{"formula": "Mo2Si3C5", "sg": "Cm", "case": "neutral H interstitial, 30-atom cell, from the pure elements", "xc": "LDA", "remark": "doubtful: it includes the strain energy of another functional's geometry", "E_form [eV]": 0.33}